First-principles data

According to vdW-DF2, the (101) surface of Rh2Pt3 (I4/mmm) (8.1 Å film) has an electron work function of 5.46 eV.

At the DFT (r2SCAN) level, a neutral Bi-site vacancy (site 2 of 2) in ZrPd₁₂Bi₃ (P4/mmm, No. 123) (32-atom supercell, elemental reference states) shows a formation energy E_f of 1.40 eV.

According to hybrid DFT (HSE06), a Sn-on-Nb substitution in LiNbO₂ (lithium niobite) (P6₃/mmc, No. 194) (1/8 substitution) (remark: doubtful: the step to a band edge, which was taken from another method's bands, may not hold here) has a theoretical energy separation between the highest filled and lowest empty states of 0.000 eV.

According to r²SCAN+rVV10, Rb₂TlBr₃ (Immm, No. 71) has a theoretical minimum vertical band gap of 4.148 eV.

At the SCAN level, FeAsSb (P2/m, No. 10) shows a density of states N(E) averaged over approximately E_F ± 0.4 eV of 0.330 states/eV per atom.

At the hybrid DFT (HSE06) level, a Cu-on-Cd substitution in CdZn₃O₄ (Pmn2₁, No. 31) (1/4 substitution) shows a ΔE_sub of 1.38 eV.

According to PET-OMat-S (machine-learned potential), PbCdSn₂S₄ (Imma, No. 74) has an enthalpy of formation of -0.45 eV/atom.

At the PET-OMAD-S+D3(BJ) (machine-learned potential) level, Cs₂CaZn₂Se₂S₂ (C2/m, No. 12) shows a polycrystalline shear wave velocity of 2.150 km s⁻¹ and a Debye temperature from elastic constants of 241.2 K.

According to DFT (r2SCAN), MgHf₂S₄ (C2/m, No. 12) has a cell length a of 13.90 Å, a unit cell dimension b of 3.567 Å, a lattice constant c of 6.171 Å, a theoretical density of 6.141 g cm⁻³, an average nearest-neighbour interatomic distance of 2.549 Å and an interaxial angle β in the conventional cell of 115.8 degrees.

According to HISS, the (100) surface of Ti4N3 (I4/mmm) (4.2 Å film) has a density of states N(E) averaged over approximately E_F ± 0.2 eV of 0.294 states/eV per atom.

At the DFT (r2SCAN) level, a neutral interstitial N atom in La₃In₃Ga (P1̄, No. 2) (simulation box of 28 atoms) shows a maximum host-atom displacement of 0.422 Å.

At the DFT (r2SCAN) level, ScInO (112̄0) (R3̄m, No. 166) (t_film = 10.3 Å) shows a theoretical E_g of 0.00 eV.

At the DFT (r2SCAN) level, a Si-on-Al substitution (next to 3 Sb and 1 Se) in Al₅Sb₃Se₃ (Pmm2, No. 25) (5% Si substitution) shows a cell length a of 4.195 Å, a unit cell dimension b of 12.44 Å, a lattice constant c of 5.976 Å, an average distance from the dopant site to its 4 nearest neighbors of 2.542 Å and a ΔV_atom/V_atom of -0.260 %.

According to DFT (PBEsol), SrTl (110) (Pm3̄m, No. 221) (t_film = 17.0 Å) has an electron work function of 3.01 eV.

At the DFT (PBEsol) level, a neutral Sb-site vacancy in a sheet of SbSe₂ (Se-rich limit, 48-atom supercell) (remark: doubtful) shows a formation energy E_f of 2.10 eV.

At the HISS level, an ultrathin sheet of KSnFI₂ (P2₁/m, No. 11) (1 monolayer) shows a conduction band minimum below the vacuum level of 2.58 eV.

According to HLE17, a Cd-on-Al substitution in InAlPAs (P4̄m2, No. 115) (12.5% Cd substitution) has a theoretical largest E_g near the Fermi energy of 1.194 eV and a theoretical energy separation between the highest filled and lowest empty states of 0.000 eV.

According to SevenNet-l3i5 (machine-learned potential), VFe₂Pt₂ (100) (C2/m, No. 12) (t_film = 8.9 Å) has a surface energy per unit area of 2.05 J/m².

At the AM05 level, a Sc-on-Zr substitution in Zr₂AgS₄ (I4₁/amd, No. 141) (1/8 substitution) shows a ΔE_sub of -0.80 eV.

At the r²SCAN-L level, Zr₄GaC₂ (Cmcm, No. 63) shows a density of states N(E) averaged over approximately E_F ± 0.4 eV of 0.500 states/eV per atom.

According to RS-DDH, a neutral Se-site vacancy (next to 3 Ba, 2 Pb and 1 Sr) in Ba₂SrPbSe₄ (P2/m, No. 10) (simulation box of 32 atoms) has a theoretical energy separation between the highest filled and lowest empty states of 1.553 eV.

According to DFT (r2SCAN), YAuSi (P6̄m2, No. 187) has a cell length a of 4.218 Å, a lattice constant c of 4.046 Å, a theoretical density of 8.363 g cm⁻³, an average nearest-neighbour interatomic distance of 2.679 Å and a shortest nearest-neighbor distance of 2.435 Å.

According to optB88-vdW, Ba₃Au₂Ge₄ (110) (C2/m, No. 12) (t_film = 8.3 Å) has an electron work function of 3.25 eV.

According to SevenNet-0+D3(BJ) (machine-learned potential), HfP2O6F2 (P-3m1) has an enthalpy of formation of -2.82 eV/atom.